Within r2SCAN+D4, a (110) slab of intermetallic LiAg2Cd (space group Fm-3m) (9.1 Å film) (remark: doubtful) is found to have a DOS within ~0.2 eV of EF of 0.391 states/eV per atom.
Within DFT-PBEsol, the (010) surface of Ag2CuSn (space group P21/m) (4.5 Å film) (remark: doubtful: the k-mesh, or the interpolation on it, may be too coarse) is found to have a DOS within ~0.2 eV of EF of 0.446 states/eV per atom.